r²SCAN ΔSCF on HSE06 geometries predicts that an O atom (bonded to 3 Ga at 1.86 to 1.87 Å; 2.9 Å from the defect's centre; 3.3 Å into the amorphous InGa3Zn2O8 from the interface) at an O vacancy with added F (charge +1; 1.1 Å into the amorphous InGa3Zn2O8 from the interface) in a stack of a-HfO2 on a-InGa3Zn2O8 (remark: atoms' shifts narrowly missed their lab check; one small model of the interface; includes a wider rearrangement of the stack) has an O 1s core-level shift with respect to the mean binding energy in the interior of a-InGa3Zn2O8 without the defect of 0.79 eV.
r²SCAN ΔSCF gives an O atom (neighbours Zn at 1.95 Å (which has 5 O), Zn at 1.95 Å (4 O), Zn at 2.01 Å (5 O), In at 2.11 Å (5 O); 3.52 Å from the defect) at an O vacancy holding one H (charge +1; as H on metal; the missing O was bonded to 1 In and 3 Zn; nearest metals Zn at 1.7 Å, Zn at 2.0 Å, Zn at 2.3 Å, In at 2.8 Å and In at 3.1 Å) in amorphous In-Zn oxide (In:Zn = 1:2) (remark: not checked against measurements; a learned potential made the glass; includes a lasting rearrangement of the glass; without the cell's charged background, about 0.2 eV higher per unit of positive charge) a core-electron binding energy shift ΔCEBE of O 1s from the O mean in the defect-free film of 0.26 eV.
PBEsol ΔSCF on HSE06 geometries gives an O atom (bonded to 1 H at 0.97 Å, 1 Ga at 1.99 Å, 1 Zn at 2.17 Å and 1 In at 2.20 Å; bonded to the added H; 3.2 Å into the amorphous InGaZnO4 from the interface) at Cu on Ga's site with added H (charge 0; spin moment 1 μB; 3.6 Å into the amorphous InGaZnO4 from the interface) in a stack of amorphous SiO2 on amorphous InGaZnO4 (model 2) (remark: atoms' shifts narrowly missed their lab check; one small model of the interface; the mean of any spin-split line; a lower structure may be missing) an O 1s core-level shift with respect to the mean binding energy in the interior of a-InGaZnO4 without the defect of 1.60 eV.
PBEsol ΔSCF on r²SCAN geometries predicts that an O atom (bonded to 3 Hf at 2.11 to 2.25 Å and 1 Ta at 2.23 Å; 3.8 Å from the defect's centre; 2.2 Å into the monoclinic HfO2(001) from the electrode's outer plane) at an O vacancy (2.1 Å into the monoclinic HfO2(001) from the electrode's outer plane) in a stack of monoclinic HfO2(001) sandwiched between TaC(001) electrodes (remark: atoms' shifts narrowly missed their lab check; one small model of the interface; the stack has a lower, rebuilt form; atoms move off their sites) has an O 1s CLS vs. the same atom with the defect absent of 0.67 eV, an initial-state contribution to the O 1s core-level shift relative to the same atom without the defect of 0.67 eV and a core-hole screening contribution to the O 1s shift with respect to the same atom in the absence of the defect of 0.00 eV.
HSE06 ΔSCF on r²SCAN+rVV10 geometries gives an O atom (in C5HF6O2; bonded to C, and to 2 Y of the surface) of reacted hexafluoroacetylacetone (enol) (split into C5HF6O2 (on Y) and H (on O)) on (111)-oriented bixbyite Y2O3 with a bare surface (surface concentration Γ = 0.52 nm⁻²) (remark: not checked against measurements; other products may be lower; less sure, as electrons probably drifted into a level that the hole pulls down) an O 1s CLBE shift referenced to the O bonded to C in the free Hhfac molecule of -1.48 eV.
LAK ΔSCF on r²SCAN geometries predicts that an O atom (neighbours Zn at 1.85 Å (which has 4 O), Zn at 1.95 Å (4 O), In at 2.15 Å (5 O); 2.55 Å from the defect) at interstitial H (charge -1; as H on metal; nearest metals Zn at 1.6 Å, In at 1.9 Å, In at 2.3 Å, Zn at 3.0 Å and Zn at 3.5 Å) in In-Ga-Zn oxide (amorphous, 3:1:1 metal atomic ratio) (remark: not checked against measurements; a learned potential made the glass; usually not the lowest form at this charge; without the cell's charged background, about 0.2 eV higher per unit of positive charge) has a core-electron binding energy shift ΔCEBE of O 1s from the O mean in the defect-free film of -1.16 eV.
LAK ΔSCF on r²SCAN geometries predicts that an O atom (neighbours In at 2.11 Å (which has 6 O), In at 2.11 Å (4 O), In at 2.12 Å (5 O), In at 2.44 Å (6 O); 2.63 Å from the defect) at interstitial H (charge -1; as H on metal; nearest metals In at 1.8 Å, In at 1.9 Å, In at 3.0 Å, In at 3.4 Å and Zn at 3.7 Å) in indium zinc oxide (amorphous, 2 In per 1 Zn) (remark: not checked against measurements; a learned potential made the glass; usually not the lowest form at this charge; includes a lasting rearrangement of the glass; without the cell's charged background, about 0.2 eV higher per unit of positive charge) has a core-electron binding energy shift ΔCEBE of O 1s from the O mean in the defect-free film of 0.12 eV.
HSE06 ΔSCF on r²SCAN geometries gives an O atom (neighbours Ga at 1.91 Å (which has 4 O), In at 2.20 Å (5 O), In at 2.30 Å (6 O), In at 2.50 Å (6 O); 2.46 Å from the defect) at an O vacancy holding one H (charge +1; as H on metal; the missing O was bonded to 2 In and 1 Ga; nearest metals In at 2.0 Å, Ga at 2.0 Å, In at 2.1 Å, Ga at 3.2 Å and Zn at 3.6 Å) in In-Ga-Zn oxide (amorphous, 2:1:2 metal atomic ratio) (remark: not checked against measurements; a learned potential made the glass; includes a lasting rearrangement of the glass; without the cell's charged background, about 0.2 eV higher per unit of positive charge) a core-electron binding energy shift ΔCEBE of O 1s from the O mean in the defect-free film of -0.08 eV.